We ran r2SCAN-D4/SMD//B3LYP-D4 on the aqueous cleavage of the Si-C bond of Si(OH)2-CH2 in the ring Si(OH)2CH2(SiH2CH2) (a cluster model of SiC or SiCO) by acid hydrolysis with H3O⁺ (3 extra explicit H2O, [etchant] = 1 M, direct route, no adduct) (remark: this method missed its lab check; probably too high, as the hydronium must stay beside the bond) and found that its Gibbs free energy of the reactant complex relative to the separated reactants at 25 °C is 28.2 kJ/mol, its free energy of the activated complex relative to the isolated reactants, Si-O bond forming as the Si-C bond breaks with H transfer, 25 °C is 98.1 kJ/mol and its G$_{rel}$ of the product complex (25 °C, reference: infinitely separated reactants) is -133.5 kJ/mol. We ran ωB97M-V/C-PCM//B3LYP-D4 on the aqueous oxidation of the Ga-P bond of Ga(OH)2(H2O)-PH2 (a cluster model of GaP) by H2O2 (1 further explicit water, etchant at 1 mol/L, multistep oxidation) (remark: this method missed its lab check; includes the metal's uptake of water; the metal may hold too few waters) and found that its Gibbs free energy of the reactant complex relative to the separated reactants at 25 °C is -3.0 kJ/mol, its ΔG‡(TS1) vs. separated reactants (Ga–O formation, 25 °C) is 28.8 kJ/mol, its G(first intermediate) − G(separated reactants) at 25 °C (intermediate with the bond intact and a new non-water group on the metal) is 9.5 kJ/mol, its Gibbs free energy of TS2 (3 H transfers) relative to the separated reactants at 25 °C is 74.4 kJ/mol, its G(INT2) − G(separated reactants) at 25 °C (bond intact, new non-aqua ligand on the metal) is 12.6 kJ/mol and its G$_{rel}$ of the product complex (25 °C, reference: infinitely separated reactants) is -352.3 kJ/mol. We ran LC-ωPBE-D3(BJ)/SMD//B3LYP-D4 on the Zr–O bond-breaking reaction between OH⁻ and Zr(OSiH$_{3}$)$_{2}$(OH)-OSiH$_{3}$ (zirconium silicate in the cluster approximation) under aqueous conditions (3 additional explicit water molecules, 1 M etchant, hydrolysis) (remark: this method missed its lab check; includes the metal's uptake of water; the metal may hold too few waters; forms with a further bridge, which can be much lower, were left out) and found that its Gibbs free energy of the reactant complex relative to the separated reactants at 25 °C is -60.9 kJ/mol and its G$_{rel}$ of the product complex (25 °C, reference: infinitely separated reactants) is -33.7 kJ/mol. When the reaction in which H$_{2}$O$_{2}$ keeps its own O–O bond while splitting the Ga–O bond of Ga(OH)$_{2}$(H$_{2}$O)–OSi(OH)$_{3}$ (a cluster model of gallium silicate) in water (3 additional explicit water molecules, 1 M etchant, pathway in which the metal first binds the incoming group) is calculated with r2SCAN-D4/SMD//B3LYP-D4 (remark: this method missed its lab check; includes the metal's uptake of water; the metal may hold too few waters; forms with a further bridge, which can be much lower, were left out), the Gibbs free energy of the reactant complex relative to the separated reactants at 25 °C is -22.7 kJ/mol, the ΔG‡(TS1) vs. separated reactants (Ga–O formation, 25 °C) is 0.2 kJ/mol, the G(first intermediate) − G(separated reactants) at 25 °C (intermediate with the bond intact and a new non-water group on the metal) is -5.8 kJ/mol, the Gibbs free energy of TS2 (2 H transfers) relative to the separated reactants at 25 °C is -3.8 kJ/mol, the G(INT2) − G(separated reactants) at 25 °C (bond intact, new non-aqua ligand on the metal) is -14.8 kJ/mol and the Gibbs free energy of TS3 (2 H transfers) relative to the separated reactants at 25 °C is 6.8 kJ/mol. When the aqueous reaction of water with the GeO$_{2}$ model cluster Ge(OH)$_{3}$-OGe(OH)$_{3}$ that breaks the Ge–O bond (neat H₂O, associative path, 4 added explicit H₂O) is calculated with LC-ωPBE-D3(BJ)/SMD//B3LYP-D4 (remark: this method missed its lab check), the Gibbs free energy of the reactant complex relative to the separated reactants at 25 °C is 12.9 kJ/mol, the ΔG of the first intermediate (adduct) vs. separated reactants at 25 °C is 30.2 kJ/mol, the relative Gibbs energy of the adduct INT2 (25 °C, separated reactants as zero) is 57.9 kJ/mol, the Gibbs free energy of the third intermediate (adduct) relative to the separated reactants at 25 °C is 39.8 kJ/mol and the G$_{rel}$ of the product complex (25 °C, reference: infinitely separated reactants) is 14.9 kJ/mol. We ran ωB97M-V/SMD//B3LYP-D4 on Si–Ge bond oxidation by aqueous H$_{2}$O$_{2}$/HCl in the Si(GeH$_{3}$)$_{2}$(OH)-GeH$_{3}$ cluster model of SiGe (3 additional explicit water molecules, 1 M preassociated etchant, stepwise oxidation) (remark: this method missed its lab check) and found that its Gibbs free energy of the reactant complex relative to the separated reactants at 25 °C is 20.8 kJ/mol, its G(adduct intermediate) − G(separated reactants) at 25 °C is 50.2 kJ/mol and its G$_{rel}$ of the product complex (25 °C, reference: infinitely separated reactants) is -444.6 kJ/mol. When the wet-etch step in which aqueous NH$_{2}$O⁻ breaks the Si-H bond in silicon native oxide (modeled as the cluster Si(OSiH$_{3}$)$_{2}$(SiH$_{3}$)-H) (3 additional explicit water molecules, 1 M etchant, associative mechanism) is calculated with ωB97M-V/SMD//B3LYP-D4 (remark: this method missed its lab check), the Gibbs free energy of the reactant complex relative to the separated reactants at 25 °C is 26.2 kJ/mol, the G(adduct intermediate) − G(separated reactants) at 25 °C is -22.3 kJ/mol, the relative Gibbs energy of TS2 (Si-H cleavage and H transfer, 25 °C, separated reactants = 0) is 29.6 kJ/mol and the G$_{rel}$ of the product complex (25 °C, reference: infinitely separated reactants) is -102.3 kJ/mol. When the cleavage of the Si–H bond in the SiH(GeH$_{3}$)(OH)–H cluster model of SiGe by HF$_{2}$⁻ in aqueous solution (3 additional explicit water molecules, 1 M etchant, associative mechanism) is calculated with DLPNO-CCSD(T)/CBS//B3LYP-D4 plus ωB97M-V/SMD solvation (remark: this method missed its lab check), the Gibbs free energy of the reactant complex relative to the separated reactants at 25 °C is 22.1 kJ/mol, the ΔG‡(TS1) vs. separated reactants (Si–F formation, 25 °C) is 65.3 kJ/mol, the G(adduct intermediate) − G(separated reactants) at 25 °C is 33.9 kJ/mol, the relative Gibbs energy of TS2 (Si-H cleavage and H transfer, 25 °C, separated reactants = 0) is 62.1 kJ/mol and the G$_{rel}$ of the product complex (25 °C, reference: infinitely separated reactants) is -87.1 kJ/mol. We ran ωB97M-V/C-PCM//B3LYP-D4 on the cleavage of the Zr–O bond by HCl in water for the ZrF$_{3}$-OZr(OH)$_{3}$ cluster model of ZrO$_{2}$ (reactants plus 3 explicit H2O, preformed etchant complex conc. 1 M, incoming group attaches to the metal first) (remark: this method missed its lab check; includes the metal's uptake of water; the metal may hold too few waters; forms with a further bridge, which can be much lower, were left out) and found that its Gibbs free energy of the reactant complex relative to the separated reactants at 25 °C is -142.8 kJ/mol. When the aqueous cleavage of the Si-N bond of Si(NH2)(OH)2-NH2 (a cluster model of silicon nitride) by water (helped by NH3) (3 further explicit waters, etchant at 1 mol/L, associative path) is calculated with r2SCAN-D4/SMD//B3LYP-D4 (remark: this method missed its lab check), the Gibbs free energy of the reactant complex relative to the separated reactants at 25 °C is 8.7 kJ/mol, the ΔG at 25 °C from the separated reactants to the first transition state (Si–O bond formation with hydrogen transfer) is 41.2 kJ/mol, the ΔG of the first intermediate (adduct) vs. separated reactants at 25 °C is 3.8 kJ/mol, the relative Gibbs energy of the adduct INT2 (25 °C, separated reactants as zero) is -10.0 kJ/mol, the Gibbs free energy of TS3 (Si-N bond cleavage) relative to the separated reactants at 25 °C is 0.5 kJ/mol and the G$_{rel}$ of the product complex (25 °C, reference: infinitely separated reactants) is -52.1 kJ/mol. We ran PBE0-D3(BJ)/SMD//B3LYP-D4 on the aqueous reaction of water with the HfO$_{2}$ model cluster Hf(OH)$_{3}$-OHf(OH)$_{3}$ that breaks the Hf–O bond (no added explicit waters, c(etchant) = 1 mol dm⁻³, via hydrolysis) (remark: this method missed its lab check; includes the metal's uptake of water; the metal may hold too few waters; forms with a further bridge, which can be much lower, were left out) and found that its Gibbs free energy of the reactant complex relative to the separated reactants at 25 °C is -13.6 kJ/mol, its Gibbs free energy of activation for Hf–O bond cleavage at 25 °C relative to the separated reactants is 33.4 kJ/mol and its G$_{rel}$ of the product complex (25 °C, reference: infinitely separated reactants) is 28.3 kJ/mol. We ran ωB97M-V/C-PCM//B3LYP-D4 on the aqueous cleavage of the Si-Ge bond of Si(GeH3)3-GeH3 (a cluster model of SiGe) by water (helped by NH3) (3 further explicit waters, etchant at 1 mol/L, associative path) (remark: this method missed its lab check) and found that its Gibbs free energy of the reactant complex relative to the separated reactants at 25 °C is 46.8 kJ/mol, its ΔG at 25 °C from the separated reactants to the first transition state (Si–O bond formation with hydrogen transfer) is 85.1 kJ/mol, its ΔG of the first intermediate (adduct) vs. separated reactants at 25 °C is 66.3 kJ/mol, its Gibbs energy at 25 °C of the second transition state, where the silicon–germanium bond breaks, referenced to infinitely separated reactants is 89.9 kJ/mol, its Gibbs free energy of the second intermediate (bond cleaved, new group on the central atom) relative to the separated reactants at 25 °C is 67.4 kJ/mol and its free energy of the third activated complex (H transfer) relative to the sum of the individual reactant free energies at 25 °C is 78.2 kJ/mol. When H$_{2}$O$_{2}$(aq) oxidation of the Si–C bond of the SiC or SiCO cluster model Si(OH)F$_{2}$–CH$_{2}$SiH$_{3}$ (explicit solvation by 3 extra waters, 1 molar etchant, oxidation in more than one elementary step) is calculated with PBE0-D3(BJ)/SMD//B3LYP-D4 (remark: this method missed its lab check), the Gibbs free energy of the reactant complex relative to the separated reactants at 25 °C is 17.9 kJ/mol, the G(adduct intermediate) − G(separated reactants) at 25 °C is 58.9 kJ/mol, the ΔG of TS2 relative to the separated reactants (C–O formation, Si–C and O–O cleavage, H transfer, 25 °C) is 118.8 kJ/mol and the G$_{rel}$ of the product complex (25 °C, reference: infinitely separated reactants) is -296.2 kJ/mol. When the aqueous cleavage of the Ge-H bond of GeH2(GeH3)-H (a cluster model of germanium) by acid hydrolysis with H3O⁺ (3 extra explicit H2O, [etchant] = 1 M, direct route, no adduct) is calculated with ωB97M-V/C-PCM//B3LYP-D4 (remark: this method missed its lab check), the Gibbs free energy of the reactant complex relative to the separated reactants at 25 °C is 52.9 kJ/mol, the ΔG‡ vs. separated reactants (Ge–O formation, Ge–H cleavage, 2 H transfers, 25 °C) is 151.0 kJ/mol and the G$_{rel}$ of the product complex (25 °C, reference: infinitely separated reactants) is 40.1 kJ/mol. When the aqueous cleavage of the Si-N bond of Si(NHSiH3)2(OH)-NHSiH3 (a cluster model of silicon nitride) by H3PO4 with H3O⁺ (3 further explicit waters, etchant at 1 mol/L, its parts already together, associative path) is calculated with PBE0-D3(BJ)/SMD//B3LYP-D4 (remark: this method missed its lab check), the Gibbs free energy of the reactant complex relative to the separated reactants at 25 °C is 12.0 kJ/mol, the ΔG‡(TS1) vs. separated reactants (Si–O formation, 25 °C) is 45.2 kJ/mol, the ΔG of the first intermediate (adduct) vs. separated reactants at 25 °C is 18.1 kJ/mol, the relative Gibbs energy of the adduct INT2 (25 °C, separated reactants as zero) is -3.2 kJ/mol, the ΔG of TS2 vs. separated reactants (H transfer, 25 °C) is 5.8 kJ/mol and the Gibbs free energy of the third intermediate (adduct) relative to the separated reactants at 25 °C is -3.3 kJ/mol. We ran ωB97M-V/C-PCM//B3LYP-D4 on aqueous Ta-O scission with HF$_{2}$⁻ as the etching species (TaO(OH)$_{2}$-OTaO(OH)$_{2}$ cluster for Ta$_{2}$O$_{5}$) (1 extra explicit water, etchant concentration 1 mol dm⁻³, route on which the metal binds the new group first) (remark: this method missed its lab check; includes the metal's uptake of water; the metal may hold too few waters; with so few waters the separated reactants lie too high, so the etchant seems too reactive; forms with a further bridge, which can be much lower, were left out) and found that its Gibbs free energy of the reactant complex relative to the separated reactants at 25 °C is -30.1 kJ/mol, its ΔG‡(TS1) vs. separated reactants (Ta–F formation, 25 °C) is -32.7 kJ/mol, its G(first intermediate) − G(separated reactants) at 25 °C (intermediate with the bond intact and a new non-water group on the metal) is -111.9 kJ/mol, its Gibbs free energy ΔG at 25 °C of the second transition state, in which the Ta–F bond forms and hydrogen is transferred, referenced to infinitely separated reactants is -95.7 kJ/mol, its G(INT2) − G(separated reactants) at 25 °C (bond intact, new non-aqua ligand on the metal) is -174.8 kJ/mol and its Gibbs free energy of TS3 (Ta-O bond cleavage) relative to the separated reactants at 25 °C is -97.0 kJ/mol. When the aqueous cleavage of the Ge-H bond of Ge(GeH3)3-H (a cluster model of germanium) by F⁻ with NH4⁺ (extra explicit H2O: 3, etchant: 1 mol/L, preassociated, pathway: direct, no adduct) is calculated with LC-ωPBE-D3(BJ)/SMD//B3LYP-D4 (remark: this method missed its lab check), the Gibbs free energy of the reactant complex relative to the separated reactants at 25 °C is 21.3 kJ/mol, the activation free energy ΔG‡ for Ge–H scission with Ge–F bond formation and H transfer at 25 °C (referenced to infinitely separated reactants) is 156.4 kJ/mol and the G$_{rel}$ of the product complex (25 °C, reference: infinitely separated reactants) is 61.3 kJ/mol. When aqueous-phase Ge–F scission of Ge(OH)$_{3}$-F by HF (3 additional explicit water molecules, 1 M etchant, associative mechanism) is calculated with LC-ωPBE-D3(BJ)/SMD//B3LYP-D4 (remark: this method missed its lab check), the Gibbs free energy of the reactant complex relative to the separated reactants at 25 °C is 18.8 kJ/mol, the ΔG at 25 °C from the separated reactants to the first transition state (Ge–F bond formation with hydrogen transfer) is 29.2 kJ/mol, the G(adduct intermediate) − G(separated reactants) at 25 °C is 6.3 kJ/mol, the G$_{rel}$ of transition state 2 (H transfer and Ge–F bond rupture, 25 °C, zero at the isolated reactants) is 29.5 kJ/mol and the G$_{rel}$ of the product complex (25 °C, reference: infinitely separated reactants) is 18.9 kJ/mol. When the aqueous scission of the tin–oxygen bond in Sn(OH)$_{2}$F-OSn(OH)$_{3}$ (a molecular model for SnO$_{2}$) by HF in the presence of H$_{3}$O⁺ (reactants plus 3 explicit H2O, preformed etchant complex conc. 1 M, incoming group attaches to the metal first) is calculated with PBE0-D3(BJ)/SMD//B3LYP-D4 (remark: this method missed its lab check; includes the metal's uptake of water; the metal may hold too few waters; forms with a further bridge, which can be much lower, were left out), the Gibbs free energy of the reactant complex relative to the separated reactants at 25 °C is -110.1 kJ/mol. When the aqueous cleavage of the Ga-O bond of Ga(OH)F(H2O)-OGa(OH)2(H2O) (a cluster model of Ga2O3) by H2O2 (keeping its O-O bond) (3 further explicit waters, etchant at 1 mol/L, a path on which the metal first binds the new group) is calculated with ωB97M-V/SMD//B3LYP-D4 (remark: this method missed its lab check; includes the metal's uptake of water; the metal may hold too few waters; forms with a further bridge, which can be much lower, were left out), the Gibbs free energy of the reactant complex relative to the separated reactants at 25 °C is -17.3 kJ/mol, the ΔG‡(TS1) vs. separated reactants (Ga–O formation, 25 °C) is 6.5 kJ/mol, the G(first intermediate) − G(separated reactants) at 25 °C (intermediate with the bond intact and a new non-water group on the metal) is -5.1 kJ/mol, the Gibbs free energy of TS2 (2 H transfers) relative to the separated reactants at 25 °C is 17.3 kJ/mol, the G(INT2) − G(separated reactants) at 25 °C (bond intact, new non-aqua ligand on the metal) is -13.2 kJ/mol and the TS3 free energy vs. free reactants (H transfer with Ga-O bond rupture, 25 °C) is 23.1 kJ/mol. We ran ωB97M-V/SMD//B3LYP-D4 on the aqueous cleavage of the Ga-O bond of Ga(OH)2(H2O)-OZn(OH)(H2O)2 (a cluster model of an oxide of In, Ga, Zn or Sn, such as IGZO or ITO) by HF with H3O⁺ (3 further explicit waters, etchant at 1 mol/L, its parts already together, a path on which the metal first binds the new group) (remark: this method missed its lab check; includes the metal's uptake of water; the metal may hold too few waters; forms with a further bridge, which can be much lower, were left out) and found that its Gibbs free energy of the reactant complex relative to the separated reactants at 25 °C is -87.1 kJ/mol, its ΔG‡(TS1) vs. separated reactants (Ga–F formation, 25 °C) is -58.9 kJ/mol and its G(TS2) − ΣG(isolated reactants) for Ga–O bond breaking with 2 H transfers at 25 °C is -51.5 kJ/mol. We ran DLPNO-CCSD(T)/CBS//B3LYP-D4 plus ωB97M-V/SMD solvation on aqueous Si-O scission with HF$_{2}$⁻ as the etching species (Si(OSiH$_{3}$)(OH)$_{2}$-OSiH$_{3}$ cluster for SiO$_{2}$) (2 additional explicit water molecules, 1 M etchant, associative mechanism) (remark: this method missed its lab check) and found that its Gibbs free energy of the reactant complex relative to the separated reactants at 25 °C is 15.1 kJ/mol, its ΔG‡(TS1) vs. separated reactants (Si–F formation, 25 °C) is 47.2 kJ/mol, its ΔG of the first intermediate (adduct) vs. separated reactants at 25 °C is 34.0 kJ/mol, its relative Gibbs energy of the adduct INT2 (25 °C, separated reactants as zero) is 39.1 kJ/mol, its Gibbs free energy of TS3 (Si-O bond cleavage) relative to the separated reactants at 25 °C is 43.0 kJ/mol and its G$_{rel}$ of the product complex (25 °C, reference: infinitely separated reactants) is 16.2 kJ/mol. When MoO$_{2}$(OH)–OMoO$_{2}$OH + H$_{3}$O⁺(aq) (Mo–O acid hydrolysis, MoO$_{3}$ cluster model) (6 additional explicit water molecules, 1 M etchant, hydrolysis) is calculated with ωB97M-V/C-PCM//B3LYP-D4 (remark: this method missed its lab check; includes the metal's uptake of water; the metal may hold too few waters; forms with a further bridge, which can be much lower, were left out), the Gibbs free energy of the reactant complex relative to the separated reactants at 25 °C is -39.2 kJ/mol, the Gibbs free energy of activation for Mo–O bond cleavage at 25 °C relative to the separated reactants is 7.9 kJ/mol and the G$_{rel}$ of the product complex (25 °C, reference: infinitely separated reactants) is -3.0 kJ/mol. When the aqueous cleavage of the Ge-N bond of Ge(OH)3-NHGeH3 (a cluster model of germanium oxynitride) by water (neat H₂O, associative path, 3 added explicit H₂O) is calculated with PBE0-D3(BJ)/SMD//B3LYP-D4 (remark: this method missed its lab check), the Gibbs free energy of the reactant complex relative to the separated reactants at 25 °C is 5.3 kJ/mol, the Gibbs free energy of the first transition state (Ge-O bond formation and 2 H transfers) relative to the separated reactants at 25 °C is 49.1 kJ/mol, the G(adduct intermediate) − G(separated reactants) at 25 °C is 0.2 kJ/mol, the Gibbs energy at 25 °C of the second transition state, where the germanium–nitrogen bond breaks, referenced to infinitely separated reactants is 12.6 kJ/mol and the G$_{rel}$ of the product complex (25 °C, reference: infinitely separated reactants) is 2.7 kJ/mol.